Simulation summary

When Pd$_{3}$Sr$_{2}$Sb$_{2}$As [No. 71] is calculated with DFT (r2SCAN), the Pd–As nearest-neighbor distance is 2.46 angstrom, the Pd–Sb nearest-neighbor distance is 2.64 angstrom, the Sr–Pd nearest-neighbor distance is 3.22 angstrom and the Sr–As nearest-neighbor distance is 3.31 angstrom.
We ran DFT (r2SCAN) on Ni$_{9}$FeV$_{2}$ [No. 123] and found that its V–Ni nearest-neighbor distance is 2.46 angstrom, its Fe–Ni nearest-neighbor distance is 2.48 angstrom and its distance between nearest nickel atoms is 2.48 angstrom.